DFT results

HSE03 gives SbOBr (P4/nmm) an absorption edge at α = 10 μm⁻¹ of 3.807 eV, a reflectance at 589 nm of 21.28 %, a refractive index n (λ = 589 nm) of 2.713, an extinction coefficient k at 589 nm of 0.000, a refractive index n (λ = 193 nm) of 2.044 and an extinction coefficient k at 193 nm of 2.565.
HSE06 predicts that KNbO3 (Pm-3m) (+2% uniaxial strain along [001]) has an absorption edge at α = 10 μm⁻¹ of 3.664 eV, a reflectance at 589 nm of 15.24 %, a refractive index n (λ = 589 nm) of 2.280, an extinction coefficient k at 589 nm of 0.000, a refractive index n (λ = 193 nm) of 2.153 and an extinction coefficient k at 193 nm of 1.312. Experiment gives unstrained KNbO3 (amorphous) a refractive index of 2.119 (barrier layer amorphised by He ion implantation, waveguide mode profiling).
GW (G0W0@HSE06) predicts that LaSeO (Cmce) has an absorption edge at α = 10 μm⁻¹ of 3.527 eV, a reflectance at 589 nm of 18.86 %, a refractive index n (λ = 589 nm) of 2.536, an extinction coefficient k at 589 nm of 0.000, a refractive index n (λ = 193 nm) of 2.234 and an extinction coefficient k at 193 nm of 1.060.
PBEsol gives CaPb4Se5 (I4/m) an absorption edge at α = 10 μm⁻¹ of 1.396 eV, a reflectance at 589 nm of 52.12 %, a refractive index n (λ = 589 nm) of 5.513, an extinction coefficient k at 589 nm of 1.907, a refractive index n (λ = 193 nm) of 0.847 and an extinction coefficient k at 193 nm of 1.826.
B1WC predicts that Mg5HgS4Se2 (P3m1) (-3% biaxial strain in the (11-20) plane) has an absorption edge at α = 10 μm⁻¹ of 4.176 eV, a reflectance at 589 nm of 15.56 %, a refractive index n (λ = 589 nm) of 2.303, an extinction coefficient k at 589 nm of 0.005, a refractive index n (λ = 193 nm) of 2.916 and an extinction coefficient k at 193 nm of 0.834.
HSE06 gives BaSrAgSb (F-43m) an absorption edge at α = 10 μm⁻¹ of 0.858 eV, a reflectance at 589 nm of 26.64 %, a refractive index n (λ = 589 nm) of 2.345, an extinction coefficient k at 589 nm of 1.264, a refractive index n (λ = 193 nm) of 1.095 and an extinction coefficient k at 193 nm of 1.664.
PBEsol gives LuAlO3 (R3m) an absorption edge at α = 10 μm⁻¹ of 5.175 eV, a reflectance at 589 nm of 14.03 %, a refractive index n (λ = 589 nm) of 2.198, an extinction coefficient k at 589 nm of 0.000, a refractive index n (λ = 193 nm) of 2.817 and an extinction coefficient k at 193 nm of 1.119. When LuAlO3 (Pnma) is measured, the refractive index is 1.94 (single crystal, at 365 nm, Ce-activated).
r2SCAN gives the titanium oxide TiO$_{2}$ (Ama2) (in the unit cell of GeO$_{2}$) an absorption edge at α = 10 μm⁻¹ of 4.643 eV, a reflectance at 589 nm of 11.39 %, a refractive index n (λ = 589 nm) of 2.019, an extinction coefficient k at 589 nm of 0.000, a refractive index n (λ = 193 nm) of 2.010 and an extinction coefficient k at 193 nm of 1.076. As measured, unstrained TiO2 (phase not stated) has a refractive index of 2.71 (polymorph).
HSE06 gives GaCaNO (Pca2$_{1}$) an absorption edge at α = 10 μm⁻¹ of 4.859 eV, a refractive index n (λ = 589 nm) of 2.038, a refractive index n (λ = 193 nm) of 2.415 and an extinction coefficient k at 193 nm of 0.609.
r2SCAN gives KCuSe (P63/mmc) an absorption edge at α = 10 μm⁻¹ of 3.083 eV, a reflectance at 589 nm of 18.43 %, a refractive index n (λ = 589 nm) of 2.442, an extinction coefficient k at 589 nm of 0.355, a refractive index n (λ = 193 nm) of 2.034 and an extinction coefficient k at 193 nm of 1.162.
LC-ωPBE predicts that Ta$_{2}$ScLuN$_{4}$O$_{2}$ (Fmm2) has an absorption edge at α = 10 μm⁻¹ of 7.020 eV, a reflectance at 589 nm of 15.61 %, a refractive index n (λ = 589 nm) of 2.307, an extinction coefficient k at 589 nm of 0.000, a refractive index n (λ = 193 nm) of 2.813 and an extinction coefficient k at 193 nm of 0.000.
mTASK gives Be$_{2}$Si$_{2}$BiAs$_{3}$ (C2) an absorption edge at α = 10 μm⁻¹ of 2.956 eV, a reflectance at 589 nm of 28.76 %, a refractive index n (λ = 589 nm) of 3.313, an extinction coefficient k at 589 nm of 0.012, a refractive index n (λ = 193 nm) of 2.057 and an extinction coefficient k at 193 nm of 2.694.